| compound | symmetry | system | functional | hole mass (harmonic mean over directions) [m_e] |
|---|---|---|---|---|
| monoclinic SnSiO4 | P2 | under 3 GPa | r²SCAN | 2.381 |